Simulation summary

Formula & Space group & Theory & Magnetic moment [μB per atom] \\
\hline
intermetallic Mo$_8$Ga$_{41}$ & R-3, no. 148 & revTPSS & 0.0 \\
intermetallic Rh$_2$PtSn$_4$ & R-3m, no. 166 & r2SCAN & 0.0 \\
SrMg4Ga2 & Cmmm & r2SCAN & 0.0 \\
GaNaGeSe$_4$ & I-4, no. 82 & r2SCAN+rVV10 & 0.0 \\